Calculated properties

DFT-r2SCAN gives Ni₃SrSi₂ in #194 a Re(ε) at 633 nm of -3.1 and an imaginary part of the dielectric function at 633 nm of 11.